First-principles data

We ran PET-OMAD-S (machine-learned potential) on Cd2MgS3 in No. 31 and found that its V/N is 24.0 Å^3/atom.
We ran DFT (LDA) on Ga2AlPAs2 in P3m1 and found that its hole conductivity effective mass (directional harmonic mean) is 0.144 m_e, its G_VRH is 47.57 GPa, its Young's modulus E in the Hill approximation is 118.9 GPa, its elastic constant C11 is 151.5 GPa and its elastic constant C12 is 47.96 GPa.
We ran PW91 on ScInO3 in R32 and found that its hole conductivity effective mass (directional harmonic mean) is 1.426 m_e.
When InAlGa2N3P in Pm is calculated with RPBE, the V/N is 15.0 Å^3/atom.